Simulation summary

| compound | space group | system | functional | remark | classical (Franck-Condon) emission energy for radiative hole capture at charge +5 [eV] | vertical absorption energy for exciting a valence band electron to the defect at charge +6 [eV] |
|---|---|---|---|---|---|---|
| monoclinic hafnium oxide | P2₁/c | C-for-O substitution (C_O), at the O site with 3 Hf neighbors (average distance 2.08 Å), spin moment 0 μB in the +6 charge state and 1 μB in the +5 charge state | HISS | it has rearranged away from the named sites; one charge is never the lowest (negative U); an unsure charge correction; the host also self-traps holes; such values missed their lab check | 0.90 | 5.09 |